{"formula": "thermal atomic layer deposition of Rh on Rh(211) from Rh(CH₂CHCH₂)(CO)₂ and O₂, with Rh(CH₂CHCH₂)(CO)₂ dosed first", "case": "doses: 10 Pa for 2 s then 100 Pa for 10 s, with 5 s purges", "xc": "a mean-field microkinetic model on RPBE//rev-vdW-DF2 (worse than guessing on published processes)", "remark": "this model missed its lab check; every site acts as a step edge in the model; the precursor already loosens a ligand as it lands; the model has no sink for the precursor's carbon, so any that stays limits growth; saturation is unsure, as dense layers rebuild the surface; self-limited growth", "net number of Rh atoms deposited per unit area per cycle at 200 °C [atoms/nm²]": 11}